Computed values

[transition-state theory on rev-vdW-DF2//r2SCAN+rVV10] amorphous Al2O3 surface bearing 7.2 OH groups per nm², N,N-dimethylaniline adsorbed, at a gas pressure of 10 Pa, in a 1.11 nm² simulation cell (remark: not checked against measurements; one patch of a glass that a learned potential made; the slab has a lower form): log10 of the equilibrium fractional coverage by the intact molecule, ignoring reactions (250 °C) = -4.3
[transition-state theory on rev-vdW-DF2//r2SCAN+rVV10] a-Si3N4 slab terminated by NH2 (4.3 nm⁻²) and NH (4.3 nm⁻²), MoCl5 adsorbed on a full inhibitor layer of hexafluoroacetylacetone (enol) (bound by Hhfac + NH2* → C5HO2F6* + NH3; 1.7 per nm²), at a gas pressure of 10 Pa, in a 1.16 nm² simulation cell (remark: not checked against measurements; one patch of a glass that a learned potential made; the slab has a lower form; with estimated vibrations): log10 of the equilibrium fractional coverage by the intact molecule, ignoring reactions (400 °C) = -9.9
[transition-state theory on optB88-vdW//r2SCAN+rVV10] amorphous HfO2 surface bearing 6.7 OH groups per nm², HfCl4 adsorbed on a full inhibitor layer of aniline (bound by aniline + OH* → C6H6N* + H2O; 4.2 per nm²), less one molecule per cell,, at a gas pressure of 10 Pa, in a 1.19 nm² simulation cell (remark: not checked against measurements; it binds more strongly between the inhibitors; one patch of a glass that a learned potential made; rates may be too high at low temperature; with estimated vibrations): log10 of the equilibrium fractional coverage by the intact molecule, ignoring reactions (250 °C) = -7.4
[transition-state theory on rev-vdW-DF2//r2SCAN+rVV10] Si(100)-2×1:H, with a single H on every dimer atom, methylsilane adsorbed, at a gas pressure of 10 Pa, in a 1.18 nm² simulation cell (remark: not checked against measurements): log10 of the equilibrium fractional coverage by the intact molecule, ignoring reactions (250 °C) = -9.1
[transition-state theory on r2SCAN+rVV10] clean (0001) facet of Ru, dichlorobis(cyclopentadienyl)hafnium adsorbed on a full inhibitor layer of aniline (bound by aniline → C6H6N* + ½ H2; 1.9 per nm²), less one molecule per cell,, at a gas pressure of 10 Pa, in a 1.57 nm² simulation cell (remark: not checked against measurements; with estimated vibrations): log10 of the equilibrium fractional coverage by the intact molecule, ignoring reactions (250 °C) = 0.0
[transition-state theory on optB88-vdW//r2SCAN+rVV10] clean (100)-oriented TiN surface, MoF6 adsorbed on a full inhibitor layer of acetylacetone (enol) (bound by Hacac → C5H7O2* + ½ H2; 3.4 per nm²), at a gas pressure of 10 Pa, in a 1.78 nm² simulation cell (remark: not checked against measurements; each molecule is taken to wait as the bound ion; its electronic state is in doubt; the adsorbed precursor is ionized, so this holds only at about one per cell; with estimated vibrations): log10 of the equilibrium fractional coverage by the intact molecule, ignoring reactions (400 °C) = 0.0
[transition-state theory on optB88-vdW//r2SCAN+rVV10] clean (110) facet of Mo, Mo(C6H6)2 adsorbed, at a gas pressure of 10 Pa, in a 1.12 nm² simulation cell (remark: not checked against measurements; a structure isn't fully relaxed; crowded by its periodic images; the adsorbed molecule has a nearly broken bond): log10 of the equilibrium fractional coverage by the intact molecule, ignoring reactions (250 °C) = 0.0
[transition-state theory on optB88-vdW//r2SCAN+rVV10] model native oxide of W: a-WO3, 4.1 OH nm⁻², HfCl4 adsorbed on a full inhibitor layer of bis(dimethylamino)dimethylsilane (bound by SiMe2(NMe2)2 + 2 H* → SiC4H13N* + C2H7N; 2.0 per nm²), at a gas pressure of 10 Pa, in a 1.46 nm² simulation cell (remark: not checked against measurements; one patch of a glass that a learned potential made; other bonds change too; with estimated vibrations): log10 of the equilibrium fractional coverage by the intact molecule, ignoring reactions (250 °C) = -0.8
[transition-state theory on optB88-vdW//r2SCAN+rVV10] hydroxylated m-ZrO2(-111) with 4.5 bridging OH/nm², tricarbonyl(trimethylenemethane)ruthenium adsorbed on a full inhibitor layer of trimethoxy(propyl)silane (bound by Si(nPr)(OMe)3 + H* → SiC5H13O2* + CH4O; 2.3 per nm²), less one molecule per cell,, at a gas pressure of 10 Pa, in a 1.33 nm² simulation cell (remark: not checked against measurements; with estimated vibrations): log10 of the equilibrium fractional coverage by the intact molecule, ignoring reactions (250 °C) = -1.3
[transition-state theory on r2SCAN+rVV10] amorphous SiO2 surface bearing 4.1 OH groups per nm², tetrakis(dimethylamido)hafnium adsorbed on a full inhibitor layer of acetic acid (bound by AcOH + OH* → C2H3O2* + H2O; 3.4 per nm²), at a gas pressure of 10 Pa, in a 1.45 nm² simulation cell (remark: not checked against measurements; one patch of a glass that a learned potential made; the slab has a lower form; with estimated vibrations): log10 of the equilibrium fractional coverage by the intact molecule, ignoring reactions (250 °C) = -8.9
[transition-state theory on r2SCAN+rVV10] surface product of Ru(tmm)(CO)3 + O-H* → O-Ru(CO)3(tmm·H)* on a-TiO2 with 4.1 OH sites per square nanometer, H2 adsorbed, at a gas pressure of 10 Pa, in a 1.46 nm² simulation cell (remark: not checked against measurements; one patch of a glass that a learned potential made): log10 of the equilibrium fractional coverage by the intact molecule, ignoring reactions (250 °C) = -8.5
[transition-state theory on rev-vdW-DF2//r2SCAN+rVV10] clean (111) facet of Cu, tricarbonyl(trimethylenemethane)ruthenium adsorbed on a full inhibitor layer of 1-hexyne (bound by BuCCH → C6H9* + ½ H2; 6.1 per nm²), at a gas pressure of 10 Pa, in a 1.48 nm² simulation cell (remark: not checked against measurements; with estimated vibrations): log10 of the equilibrium fractional coverage by the intact molecule, ignoring reactions (250 °C) = -12.2
[transition-state theory on HSE06-D3(BJ)//r2SCAN+rVV10] amorphous InGaZnO4 surface bearing 6.9 OH groups per nm², HfCl4 adsorbed on a full inhibitor layer of aniline (bound by aniline + OH* → C6H6N* + H2O; 4.3 per nm²), less one molecule per cell,, at a gas pressure of 10 Pa, in a 1.16 nm² simulation cell (remark: not checked against measurements; one patch of a glass that a learned potential made; the slab has a lower form; with estimated vibrations): log10 of the equilibrium fractional coverage by the intact molecule, ignoring reactions (250 °C) = -1.6
[transition-state theory on r2SCAN+rVV10] clean (001) surface of C54-TiSi2, tetrakis(dimethylamido)hafnium adsorbed on a full inhibitor layer of pyridine (bound by pyridine → C5H4N* + H*; 3.8 per nm²), at a gas pressure of 10 Pa, in a 1.57 nm² simulation cell (remark: not checked against measurements; the slab has a lower form; with estimated vibrations): log10 of the equilibrium fractional coverage by the intact molecule, ignoring reactions (250 °C) = -8.9
[transition-state theory on r2SCAN+rVV10] clean (0001) facet of Co, tricarbonyl(trimethylenemethane)ruthenium adsorbed on a full inhibitor layer of butanethiol (bound by BuSH → C4H9S* + ½ H2; 6.1 per nm²), less one molecule per cell,, at a gas pressure of 10 Pa, in a 1.47 nm² simulation cell (remark: not checked against measurements; with estimated vibrations): log10 of the equilibrium fractional coverage by the intact molecule, ignoring reactions (250 °C) = -9.8
[transition-state theory on rev-vdW-DF2//r2SCAN+rVV10] bare W(110), tetrakis(dimethylamido)hafnium adsorbed on a full inhibitor layer of butanoic acid (bound by nPrCOOH → C4H7O* + O* + ½ H2; 4.0 per nm²), less one molecule per cell,, 1.48 nm² cell, gas at 10 Pa (remark: not checked against measurements; with estimated vibrations): log10 of the equilibrium fractional coverage by the intact molecule, ignoring reactions (250 °C) = -5.6
[transition-state theory on rev-vdW-DF2//r2SCAN+rVV10] amorphous Si2N2O with 1.7 NH2, 3.4 OH and 3.4 NH per nm², Si2H6 adsorbed, 1.18 nm² cell, gas at 10 Pa (remark: not checked against measurements; one patch of a glass that a learned potential made; the slab has a lower form): log10 of the equilibrium fractional coverage by the intact molecule, ignoring reactions (250 °C) = -8.3
[transition-state theory on HSE06-D3(BJ)//r2SCAN+rVV10] bare Ge(100), with buckled dimers (p(2×2)), methylsilane adsorbed, 1.28 nm² cell, gas at 10 Pa (remark: not checked against measurements): log10 of the equilibrium fractional coverage by the intact molecule, ignoring reactions (250 °C) = -5.6
[transition-state theory on rev-vdW-DF2//r2SCAN+rVV10] native oxide of molybdenum, modeled as amorphous MoO3 with 4.1 OH per nm², tetrakis(dimethylamido)hafnium adsorbed on a full inhibitor layer of ethanol (bound by EtOH + OH* → C2H5O* + H2O; 3.4 per nm²), at a gas pressure of 10 Pa, in a 1.46 nm² simulation cell (remark: not checked against measurements; one patch of a glass that a learned potential made; with estimated vibrations): log10 of the equilibrium fractional coverage by the intact molecule, ignoring reactions (250 °C) = -4.8